We ran B3LYP-D4/C-PCM with 12 explicit outer waters on aqueous [Ce(C6H4O2)2(OH)(H2O)]²⁻ (roughly trigonal prismatic, doublet, ligand bound by 4 phenolic O; ligand, in any protonation state: catecholate) and found that its mean Ce–O bond length to the ligand's phenol group is 2.436 Å, its average Ce–O(hydroxide) bond length is 2.389 Å, its ⟨r(Ce–OH2)⟩ is 2.625 Å, its hydrogen-bond number N_HB (donor: solute, acceptor: outer waters) is 3 and its total number of HBs accepted from the outer solvating waters is 10.